Simulation summary

Q: What does r2SCAN+rVV10 give for YBO3 (R-3c)?
A: The enthalpy of formation is -3.39 eV per atom.